When a Si3≡Si• dangling bond near the Si2N2O/Si(001) interface (1.0 Å into the Si from interface 2, total charge 0, reaction: Si• + HF → Si-F + H) is calculated with LC-ωPBE (remark: one path at one site in one model; a route with other bond changes is lower; the released atom ends up bonded, not free; an end point may not be fully relaxed; not checked against measurements), the ETS − E(DB⁰) − E(HF, gas) is 1.71 eV.
When a threefold-coordinated Si atom with one dangling bond and three N neighbours, near the interface between Si3N4 and the polar faces of Al0.25Ga0.75N (5.1 Å into the amorphous Si3N4 from interface 2, the N face, (000-1), of Al0.25Ga0.75N against Si3N4, total charge 0, reaction: Si• + HF → Si-F + H) is calculated with HSE06 (remark: one path at one site in one model; a higher saddle may be missing; more than one step, with one saddle converged; not checked against measurements), the ETS − E(DB⁰) − E(HF, gas) is 0.30 eV.
We ran HSE06 on a threefold-coordinated Ga with a dangling bond, bonded to two As and one O, near the interface of Al2O3 on the cation-terminated In0.5Ga0.5As(001) surface (0.5 Å into the In0.5Ga0.5As from interface 2, the lower cation-terminated (001) face of In0.5Ga0.5As against Al2O3, total charge 0, reaction: among the atoms of Ga• + HF, a step that breaks In-As, In-F, Al-O and O-H and forms Ga-F, In-H and Al-F) (remark: one path at one site in one model; a more direct path may be much lower; not checked against measurements) and found that its ETS − E(DB⁰) − E(HF, gas) is 0.44 eV.
We ran LC-ωPBE on a Si dangling bond (backed by two Si and one Ge, a model of the Pb1 centre) near the interface of SiO2 on pseudomorphic Si0.75Ge0.25(001) with the in-plane lattice constant of Si (1.0 Å into the Si0.75Ge0.25 from interface 1, total charge 0, reaction: Si• + HF → Si-F + H) (remark: one path at one site in one model; a route with other bond changes is lower; an end point may not be fully relaxed; more than one step, with one saddle converged; not checked against measurements) and found that its ETS − E(DB⁰) − E(HF, gas) is 2.14 eV.
When a threefold-coordinated Ga atom with one dangling bond and three N neighbours, near the interface between SiO2 and the polar faces of GaN (0.7 Å into the GaN from interface 1, the Ga face, (0001), of GaN against SiO2, total charge 0, reaction: among the atoms of Ga• + HF, a step that breaks N-Ga, Ga-F and O-H and forms Ga-H, Ga-F and Ga-O) is calculated with LC-ωPBE (remark: one path at one site in one model; a more direct path may be much lower; more than one step, with one saddle converged; not checked against measurements), the ETS − E(DB⁰) − E(HF, gas) is 0.62 eV.
When a Si dangling bond (backed by three Si) near the interface of HfO2/SiO2 on Si(001) (0.6 Å into the Si from interface 4, the lower (001) face of Si against SiO2, total charge 0, reaction: Si• + HF → Si-F + H) is calculated with HSE06 (remark: one path at one site in one model; the released atom ends up bonded, not free; not checked against measurements), the ETS − E(DB⁰) − E(HF, gas) is 1.33 eV, the final-state energy relative to the isolated neutral dangling bond and gas-phase HF is 0.03 eV and the ΔE_rxn (separated reactants → separated products) is 0.62 eV.
When a Si dangling bond (backed by three Si, a centre of the Pb family) near the interface of SiO2 on Si(110) (0.7 Å into the Si from interface 2, total charge 0, reaction: Si• + HF → Si-F + H) is calculated with HSE06 (remark: one path at one site in one model; the released atom ends up bonded, not free; an end point may not be fully relaxed; more than one step, with one saddle converged; not checked against measurements), the ETS − E(DB⁰) − E(HF, gas) is 1.23 eV.
We ran r2SCAN+rVV10 on dangling bond on a silicon atom with two Si and one O nearest neighbors, in the vicinity of the HfO2/Si(001) interface (0.4 Å into the Si from interface 1, the upper (001) face of Si against HfO2, total charge 0, reaction: Si• + HF → Si-F + H) (remark: one path at one site in one model; the released atom ends up bonded, not free; an end point may not be fully relaxed; more than one step, with one saddle converged; not checked against measurements) and found that its ETS − E(DB⁰) − E(HF, gas) is 0.00 eV.